Within r2SCAN+U, InMoO4 in P21/c is found to have an electron mass (along b) of 1.6 m_e, an electron mass (at 13° from the normal to the bc plane) of 2.0 m_e and an electron mass (at 13° from c) of 2.8 m_e.
Rb2CuCl4 in Cmce was studied in r2SCAN+rVV10, where its electron mass (along c) equals 1.6 m_e, its electron mass (along b) equals 2.2 m_e and its electron mass (along a) equals 7.2 m_e.
C3H7N3O3S in P21/c was studied in r2SCAN+rVV10, where its electron mass (along a) equals 4.1 m_e and its electron mass (along b) equals 22 m_e.
CsMgInAs2 in C2/m was studied in r2SCAN+rVV10, where its electron mass (along b) equals 0.11 m_e, its electron mass (at 18° from the normal to the bc plane) equals 0.28 m_e and its electron mass (at 18° from c) equals 0.33 m_e.
Within r2SCAN meta-GGA, DyCuS2 in Pnma is found to have an electron mass (along b) of 0.33 m_e, an electron mass (along c) of 2.9 m_e and an electron mass (along a) of 3.7 m_e.
Within r2SCAN+U+rVV10, RbMnBr3 in P63/mmc is found to have an electron mass (in the ab plane) of 2.4 m_e and an electron mass (along c) of 16 m_e.
Within r2SCAN meta-GGA, BaEu(CN2)Br2 in Cm is found to have an electron mass (along b) of 0.40 m_e, an electron mass (at 18° from the normal to the ab plane) of 0.46 m_e and an electron mass (at 18° from a) of 0.75 m_e.
Within r2SCAN+rVV10, ordered Rb0.5Li0.5AgCl2 in I222 is found to have an electron mass (along a) of 0.40 m_e, an electron mass (along b) of 0.47 m_e and an electron mass (along c) of 0.78 m_e.